First-principles data

Mo2IrCo [P4/mmm], (110) surface, 7.6 Å film | HISS (remark: doubtful: it includes the strain energy of another functional's geometry) | surface energy γ 3.57 J/m^2
Cs<sub>2</sub>VCl<sub>4</sub>Br<sub>2</sub> [I4/mmm, #139] | MACE-MPA-0 (machine-learned potential) | VRH shear modulus G 4.72 GPa | Young's modulus (Voigt–Reuss–Hill average) 11.64 GPa | elastic constant C<sub>11</sub> 14.96 GPa | elastic constant C<sub>12</sub> 3.85 GPa | elastic constant C<sub>13</sub> 3.55 GPa | elastic constant C<sub>33</sub> 13.67 GPa
Mg3Y2 [P4/mmm] | GGA-PBEsol | formation energy per atom -0.08 eV/atom
TiSn2PtS8 [P2/m], neutral S vacancy (next to 1 Pt and 2 Sn), 24-atom cell | HSE06+D3(BJ) | electronic DOS in a window of about ±0.4 eV centered on the Fermi energy 0.105 states/eV per atom
RbCoBiCl<sub>6</sub>(11-20) slab [P312, #149], 10.0 Å film | LDA | maximum local spin moment 2.427 μ_B
Mg2Zn3STe4 [R3m], (11-20) surface, 4.3 Å film | r²SCAN | surface energy γ 0.29 J/m^2
Mo4ReS9Te [#8] | LDA | electronic DOS in a window of about ±0.4 eV centered on the Fermi energy 0.436 states/eV per atom | maximum local spin moment 0.001 μ_B
TaVMo [Imma, #74] | PET-OMAD-S (machine-learned potential) | transverse wave speed c<sub>T</sub> in a polycrystalline solid 2.349 km s⁻¹ | Debye temperature (elastic) 315.2 K
VSnS4 [Pmn21], sheet, 2 layers | r2SCAN+D3(BJ) (remark: doubtful: the cells may differ in a second way, such as a distortion that only some of them made, so their differences needn't come from the stated change) | EA 6.34 eV
YbHO2 [P21/m] | TPSS | volume per atom 10.4 Å³/atom
Zr<sub>3</sub>TiN<sub>4</sub> [I4/mmm, #139] | PBEsol+DMFT | largest persistent d-electron local moment in the paramagnet 0.190 μ_B | largest instantaneous d-shell magnetic moment 1.454 μ_B
Ge<sub>14</sub>SbSe<sub>20</sub> [R-3, #148] | HSE | electronic DOS in a window of about ±0.4 eV centered on the Fermi energy 0.374 states/eV per atom
AgGaP<sub>2</sub>S<sub>6</sub> [C2, #5] | PBEsol+D3(BJ) | calculated direct band gap 1.313 eV
Cu<sub>6</sub>Ag<sub>4</sub>ZnCd [Amm2, #38] | r²SCAN (remark: doubtful: the cell and its end members may not have kept one structure) | ΔH<sub>mix</sub> relative to Cu<sub>3</sub>Ag<sub>2</sub>Zn (Cmmm) and Cu<sub>3</sub>Ag<sub>2</sub>Cd (Cmmm) 6.639 meV atom⁻¹
Ca3Ga3Si2TaO14 [P321], N substituting for O (next to 1 Ga and 1 Si), 1 in 28 | SOGGA11-X (remark: doubtful) | calculated largest energy gap near the Fermi level 5.183 eV
Sc2GeO5 [I41/amd] | GGA-PBEsol | elastic constant C<sub>33</sub> 189.5 GPa | elastic constant C<sub>44</sub> 77.36 GPa | max. Γ phonon freq. (computed cell) 859.8 1/cm | isotropic Poisson ratio (VRH) 0.291 | longitudinal sound velocity v<sub>l</sub> (polycrystalline) 8.274 km s⁻¹ | transverse wave speed c<sub>T</sub> in a polycrystalline solid 4.490 km s⁻¹
Ti<sub>2</sub>CuAl(001) slab [P2<sub>1</sub>/m, #11], 22.5 Å film | r²SCAN | electronic DOS in a window of about ±0.2 eV centered on the Fermi energy 1.003 states/eV per atom
Ga3B4P7 [I-4m2], Ge substituting for Ga (site 2 of 2), 16.7% Ge | TASK | calculated largest energy gap near the Fermi level 0.395 eV | calculated occupied-unoccupied gap 0.000 eV
Pd<sub>8</sub>Au<sub>2</sub>Te(110) slab [C2/m, #12], 7.8 Å film | PET-MAD-S 1.6 (machine-learned potential) | surface energy γ 1.47 J/m^2
MnIr2Al3 [P4/mmm], (110) surface, 8.3 Å film | mBEEF | electronic DOS in a window of about ±0.2 eV centered on the Fermi energy 0.465 states/eV per atom | degree of spin polarisation around E<sub>F</sub> -16.49 % | maximum local spin moment 4.072 μ_B
NaSrCuF<sub>6</sub> [P312, #149], neutral vacancy on the fluorine sublattice, 27-atom cell | r2SCAN+rVV10 | calculated largest energy gap near the Fermi level 2.569 eV | calculated occupied-unoccupied gap 0.541 eV
L12 Pt<sub>3</sub>Ag [Pm-3m, #221], molybdenum replacing platinum, 1 in 24 | rev-vdW-DF2 | electronic DOS in a window of about ±0.4 eV centered on the Fermi energy 0.824 states/eV per atom
Sc<sub>2</sub>AgGa<sub>2</sub>(010) slab [C2/m, #12], 8.5 Å film | HSE (remark: doubtful: it includes the strain energy of another functional's geometry) | surface energy γ 1.48 J/m^2
fcc Co(110) slab, 8.6 Å film | GGA-PBEsol | WF 4.55 eV [lab value: Co (fcc, Fm-3m): work function = 5 eV]
LaScTl2Se4 [#10], Hf incorporated on the Sc sublattice, 1/4 substitution | r²SCAN | a-axis length 7.258 angstrom | unit-cell parameter b 4.151 angstrom | c lattice constant 8.101 angstrom | average distance from the dopant site to its 6 nearest neighbors 2.723 angstrom | change in cell volume per atom -0.234 %
InGaAl2O6 [#160] | r²SCAN | a-axis length 3.156 angstrom | c lattice constant 35.80 angstrom
Al<sub>4</sub>PAs<sub>3</sub> [Pm, #6], neutral vacancy on the arsenic sublattice (site 3 of 3), 32-atom cell | TASK | total magnetization of the cell 0.986 μ_B | maximum local spin moment 0.104 μ_B
MgB<sub>2</sub>F<sub>8</sub> [C2/m, #12], two-dimensional crystal, 1 layer | r2SCAN+D3(BJ) | formation energy per atom -3.26 eV/atom
Fe<sub>3</sub>Pt(0001) slab [R-3m, #166], 5.2 Å film | r²SCAN | WF 4.46 eV
La<sub>2</sub>Pd<sub>3</sub>AgP<sub>4</sub> [P-4m2, #115], neutral vacancy on the palladium sublattice (4-fold site), 40-atom cell, from the pure elements | r2SCAN+SOC | defect formation enthalpy ΔH<sub>f</sub> 1.18 eV
SrMgAg<sub>2</sub>In<sub>2</sub>(11-20) slab [P-3m1, #164], 9.4 Å film | r²SCAN | average nearest-neighbor distance 2.926 angstrom | slab thickness d between the centres of the outermost atoms 7.523 angstrom | minimum nearest-neighbour distance 2.751 angstrom
SnSiGe<sub>2</sub> [P-4m2, #115], neutral antisite tin on the silicon sublattice, 32-atom cell, from the pure elements | vdW-DF-C09 (remark: doubtful: it includes the strain energy of another functional's geometry) | defect formation enthalpy ΔH<sub>f</sub> 0.08 eV